Computed values

According to RPBE//rev-vdW-DF2, Mo(N(CH₃)₂)4* → Mo(CH₃NCH₂)(N(CH₃)₂)3* + H* on Mo(321) with 10.8 NH nm⁻² preadsorbed (periodic surface cell of 1.67 square nanometres) has an E_TS relative to the gas-phase reactant of 1.80 eV. According to r²SCAN, substitutional Cu on Mo sites at the MoSi₂(110)/TaN(0001) interface (tetragonal MoSi₂, Ta-terminated WC-type TaN) (lowest-energy site, one solute atom per 0.71 nm², 4:9 surface unit cell match, twist angle 0.1°, TaN strain 2.8% and 2.5%) (remark: an idealized interface, with no sites tried inside the TaN) has a closest Cu-Si separation at the solute atom of 2.31 angstrom, a closest Cu-Ta separation at the solute atom of 2.66 angstrom, a closest Cu-Mo separation at the solute atom of 2.90 angstrom, a q_Bader of the Cu solute of -0.51 e, a μ_Hirshfeld(Cu solute) of 0.00 μB and a site volume of the Cu solute from Voronoi tessellation of 13.3 Å³. At the r²SCAN level, a germanium substitutional on aluminum next to a nitrogen vacancy in wurtzite AlN (P6₃mc) (M_tot = 0 μ_B at q = 0, M_tot = 1 μ_B at q = -1, metastable state at q = 0) (remark: one charge is never the lowest (negative U)) shows a mass-weighted atomic displacement between the relaxed 0 and -1 charge states of 1.55 amu^½ Å and a largest atomic displacement between the 0 and -1 charge states of 0.15 angstrom. According to DD-PBE0 on HSE06 geometries, a substitutional magnesium atom in diamond-cubic Ge (Fd3̄m) (at the measured lattice, charge -1, spin 1/2, about Cs symmetry, nucleus: Ge with 3 Ge at 2.42 Å and 1 Mg at 2.57 Å, with the most spin) (remark: not fully relaxed; probably depends on the cell's size; sensitive to the k-mesh; the isotropic part lacks core polarization) has an isotropic ⁷³Ge hyperfine constant of -11.9 MHz and a ⁷³Ge axial hyperfine parameter b (defined by A∥ = a + 2b) of -8.90 MHz. At the binary-encounter-Bethe (BEB) theory on Hartree-Fock orbitals with an ωB97M-V threshold level, gaseous Ta(NtBu) (name: (tert-butylimido)tantalum) (remark: not checked against measurements; its ionization threshold is unsure) shows a total ionisation cross section σ_ion for 8 eV electrons of 0.498 Å², a total ionisation cross section σ_ion for 10 eV electrons of 1.65 Å², a total ionisation cross section σ_ion for 12 eV electrons of 2.96 Å² and a total ionisation cross section σ_ion for 15 eV electrons of 5.08 Å². According to HSE06 on r2SCAN geometries, a Ga atom (bonded to 4 O; 3.36 Å from the defect) at an O vacancy holding two H (charge +2; as one H on metal and a hydroxyl; the missing O was bonded to 4 In; nearest metals In at 2.1 Å, In at 2.3 Å, In at 2.3 Å, In at 2.6 Å and Ga at 3.5 Å) in In-Ga-Zn oxide (amorphous, 3:1:2 metal atomic ratio) (remark: such values missed their lab check; a learned potential made the glass; the sign means little, as η is near 1) has a C_Q (e²qQ/h) of ⁷¹Ga of 18.7 MHz. At the DD-r2SCAN level, a nitrogen substitutional on oxygen next to a gallium vacancy in monoclinic Ga₂O₃ (CN(Ga site) = 4 O at 1.84 Å on average, CN(O site) = 3 Ga at 1.87 Å on average, total moment 1 μ_B in the -1 charge state and 0 μ_B in the -2 charge state, using the metastable structure of the -1 charge state) (remark: one charge is never the lowest (negative U)) shows a transition level ε(−1/−2) measured from the VBM of 3.05 eV and a transition level ε(−1/−2) measured down from the CBM of 2.49 eV. According to r²SCAN, an In atom (bonded to 5 O; to 6 O without the defect; 2.28 Å from the defect) at an O vacancy with one H 2.6 Å away (charge -1; as H on metal; the missing O was bonded to 3 In and 1 Zn; the metals nearest to the vacant site are In at 1.8 Å, Zn at 2.3 Å, In at 2.3 Å, In at 2.6 Å and Zn at 2.8 Å) in amorphous In-Ga-Zn oxide (In:Ga:Zn = 2:1:3) (remark: not checked against measurements; a learned potential made the glass; it may ionize in a larger cell; metals trap two of the electrons, and in HSE06 such forms are almost never as stable as charge +1; without the cell's charged background, about 0.2 eV higher per unit of positive charge; with the core hole its sign may differ) has an initial-state In 1s core-level shift (CLS) from the mean In binding energy in the defect-free film of -0.20 eV and an initial-state chemical shift of the In 1s XPS binding energy from the same atom's defect-free value of 0.21 eV. According to ωB97M-V//ωB97X-D3(BJ), the gas-phase dissociative ionization e⁻ + Ti(NCO)(NMe2)3 → Ti(NCO)(NMe2)2 + NMe2⁺ (rearranged) + 2 e⁻ (remark: not checked against measurements) has a thermochemical onset at 0 K of 8.99 eV. At the optB88-vdW on rev-vdW-DF2 geometries level, an ordered monolayer of the thiol C11H25NS (R-SH → RS* + H*, R = 11-aminoundecyl, H* on a surface anion) on uncoated wurtzite-phase ZnO (101̄0) (4.47 molecules per square nanometre, with 3 in the computational cell) (remark: not checked against measurements) shows an energy of reaction per attached molecule starting from the unfunctionalised substrate and the gas (negative if downhill) of -3.17 eV. At the HSE06 on r2SCAN geometries level, an O atom (bonded to 1 In and 3 Zn; 3.24 Å from the defect) at an O vacancy (charge 0; the missing O was bonded to 1 In and 3 Zn; nearest metals In at 1.9 Å, Zn at 2.0 Å, Zn at 2.3 Å, Zn at 2.4 Å and In at 2.9 Å) in amorphous ternary oxide containing indium and zinc in a mole ratio of 1 to 1 (remark: such values missed their lab check; a learned potential made the glass; it may ionize in a larger cell) shows a ¹⁷O C_Q of 2.39 MHz. At the DD-RSH-CAM level, S on Se's site in orthorhombic Sb2Se3 (Pnma) (on the 4c site with 3 Sb neighbours at a mean 2.76 Å) (remark: a charge may not be stable; a further charge may be stable) shows a maximum stable charge state of 2 e and a lowest thermodynamically stable charge state of 0.00 e. At the HSE06 level, a manganese substitutional on silicon in sinoite (Si₂N₂O) (charge -1, spin 2, about C1 symmetry, nucleus: Mn with 1 O at 1.81 Å and 3 N at 1.87 to 1.96 Å, part of the defect and with the most spin) (remark: not checked against measurements) shows a ⁵⁵Mn quadrupole coupling constant C_Q of -33.0 MHz and a quadrupolar asymmetry parameter η_Q of 0.83. According to ωB97M-V//ωB97X-D3(BJ), the entrance-channel complex of the gas-phase Ta(NH₂)Br₄ + NH₃ → Ta(NH₂)₂Br₃ + HBr protolysis (singlet state) (remark: not checked against measurements) has an enthalpy change from the free reactants at 298 K of -100.2 kJ mol⁻¹. According to TASK, a Ge vacancy near the SiO₂ interface with fully relaxed (001)-oriented Si₀.₂₅Ge₀.₇₅ (distance into Si₀.₂₅Ge₀.₇₅ from interface 2: 2.1 Å, first coordination shell of 2 Ge and 2 Si) (remark: one site in one model; the carrier is trapped on other atoms nearby; not converged with the cell's size; the same calculation in HSE06 missed its lab check) has a (0/-1) charge transition level above the VBM of Si₀.₂₅Ge₀.₇₅ of 0.00 eV and a (-1/-2) charge transition level above the VBM of Si₀.₂₅Ge₀.₇₅ of 0.51 eV. At the PBE0-D3(BJ)/SMD//B3LYP-D4 level, the aqueous oxidation of the Si-Ge bond of Si(OH)3-GeH3 (a cluster model of SiGe) by H2O2 with F⁻ (3 further explicit waters, etchant at 1 mol/L, its parts already together, multistep oxidation) (remark: this method missed its lab check; ωB97M-V's barriers for Ge and SiGe are far above those from measured etch rates) shows a ΔG‡ at 25 °C (maximum rise in G from the reactants or any prior minimum) of 47.7 kJ mol⁻¹ and a base-10 logarithm of the per-bond Eyring rate in s⁻¹ at 25 °C and a pre-associated etchant concentration of 1 mol L⁻¹ of 4.4.